{"formula": "PdAs2F12", "sg": "P-1", "xc": "r2SCAN+rVV10", "modulus of rigidity [GPa]": 15.9, "tensile modulus [GPa]": 40.0, "Poisson's ratio (μ)": 0.26, "density ρ [g/cm3]": 4.38, "modulus of hydrostatic compression [GPa]": 27.5, "universal anisotropy": 0.86}
{"formula": "Mg2S2O7", "sg": "P-1", "xc": "r²SCAN", "modulus of rigidity [GPa]": 30.5, "tensile modulus [GPa]": 79.9, "Poisson's ratio (μ)": 0.31, "density ρ [g/cm3]": 2.64, "modulus of hydrostatic compression [GPa]": 61.7, "universal anisotropy": 2.6}
{"formula": "Cs2Na2IrO4", "sg": "C2/m", "xc": "r²SCAN", "modulus of rigidity [GPa]": 16.0, "tensile modulus [GPa]": 43.3, "Poisson's ratio (μ)": 0.35, "density ρ [g/cm3]": 5.73, "modulus of hydrostatic compression [GPa]": 48.1, "universal anisotropy": 4.9}
{"formula": "β-zinc metaphosphate", "xc": "r²SCAN", "modulus of rigidity [GPa]": 17.3, "tensile modulus [GPa]": 44.4, "Poisson's ratio (μ)": 0.29, "density ρ [g/cm3]": 3.11, "modulus of hydrostatic compression [GPa]": 34.0, "universal anisotropy": 2.7, "experiment": "ZnP2O6 (amorphous): density 2.88 g/cm³ (melt-quenched glass)"}
{"formula": "KBPO4F", "sg": "Cc", "xc": "r²SCAN", "modulus of rigidity [GPa]": 29.2, "tensile modulus [GPa]": 70.8, "Poisson's ratio (μ)": 0.21, "density ρ [g/cm3]": 2.64, "modulus of hydrostatic compression [GPa]": 37.5, "universal anisotropy": 0.89}
{"formula": "Ta3SiN4", "sg": "Pm-3m", "xc": "r²SCAN", "modulus of rigidity [GPa]": 86.2, "tensile modulus [GPa]": 236, "Poisson's ratio (μ)": 0.37, "density ρ [g/cm3]": 12.3, "modulus of hydrostatic compression [GPa]": 295, "universal anisotropy": 5.3}
{"formula": "Ag2MgLa8", "sg": "C2/m", "xc": "r²SCAN", "modulus of rigidity [GPa]": 15.3, "tensile modulus [GPa]": 40.0, "Poisson's ratio (μ)": 0.30, "density ρ [g/cm3]": 6.22, "modulus of hydrostatic compression [GPa]": 33.7, "universal anisotropy": 0.97}
{"formula": "Cu3GeO10P2", "sg": "P2_1/m", "xc": "r²SCAN", "modulus of rigidity [GPa]": 48.8, "tensile modulus [GPa]": 125, "Poisson's ratio (μ)": 0.28, "density ρ [g/cm3]": 4.47, "modulus of hydrostatic compression [GPa]": 85.0, "universal anisotropy": 1.1}